Simulation summary

We ran r2SCAN+U on CsSrCrO4 (P21/m) and found that its enthalpy of formation is -2.40 eV per atom.